crystal & space group & system & method & result \\
\hline
SrRhPF & P4/nmm & Ir substituting for Rh, 1 in 8 & r2SCAN meta-GGA & unit cell dimension a 4.035 Å; unit cell dimension c 8.606 Å; mean dopant-site bond length (CN = 4) 2.348 Å; lattice volume change on a per-atom basis -0.148 % \\
triclinic MnCo4 & P-1, triclinic & - & BEEF-vdW & calculated VBM–CBM gap 0.00 eV \\
SiTe & Cmc21 & sheet, 2 layers & r²SCAN+D3(BJ) & ionization potential (IP) 4.65 eV \\
cubic ScFeZn4 & F-43m, cubic & neutral vacancy on the Sc sublattice, 24-atom cell, from the pure elements & r2SCAN meta-GGA & formation energy 2.08 eV \\